Simulation summary

PET-MAD (a learned potential) run on Si hopping along Si⁴⁺-O-Si⁴⁺ in amorphous SiO2 with an oxygen vacancy (across 27: Si-O-Si 132°) finished: energy of formation relative to the atom in the silicon crystal = 2.28 eV, site energy difference (final site minus initial site) = -0.209 eV
HSE06 run on Ge hopping along O-Si⁴⁺-O at a Si(110)/SiO2 interface, model D (around 20: Si-O-Si 140° and 144°) at -5.0% strain finished: energy of formation relative to the atom in the silicon crystal = 5.27 eV, site energy difference (final site minus initial site) = -1.19 eV, migration energy barrier = 0 eV
HSE06 (VASP, on relaxed structures) run on atom of arsenic migrating along Si(0)–Si(II)–O at the model A (111) Si–SiO₂ interface (entry 8, 2.41 Å Si–Si bond, 130° Si–O–Si angle) finished: energy of formation relative to the atom in the silicon crystal = 1.57 eV, site energy difference (final site minus initial site) = 1.19 eV